TiMo2NbSe8 (Pmm2), neutral Se vacancy (next to 2 Mo and 1 Ti), 24-atom cell / HSE / density of states within about 0.4 eV of the Fermi level: 0.293 states/eV per atom
orthorhombic AuAg$_5$Zn$_6$ (Cmmm, No. 65), (010) surface plane, 6.6 Å film / r²SCAN / surface energy: 1.0 J/m²
rhombohedral CsReF$_6$ (R$\bar{3}$, No. 148), (11$\bar{2}$0) surface plane, 8.0 Å film / HSE / largest spin moment on one atom: 1.122 μB
tetragonal PtCu$_4$ (I4/mmm, No. 139), (110) surface plane, 7.7 Å film / BEEF-vdW / calculated band gap: 0.0 eV
orthorhombic TaWN$_2$ (Cmc2$_1$, No. 36), (010) surface plane, 8.7 Å film / LDA / work function: 4.4 eV
rhombohedral Y$_8$Si$_3$Te$_3$Se (R$\bar{3}$m, No. 166), $\mathrm{H_{i}}^{×}$ defect, 30-atom cell / r²SCAN / largest shift of a host atom: 0.120 Å
TiV2Ir (F-43m), neutral Ti-on-V antisite (next to 4 Ti and 4 V), 32-atom cell / r²SCAN / mean outward shift of the defect site's first shell of neighbours: 0.042 Å / largest shift of a host atom: 0.046 Å
K3BP2 (C2/c), (110) surface, 18.5 Å film / GGA-PBEsol / electron affinity: 1.4 eV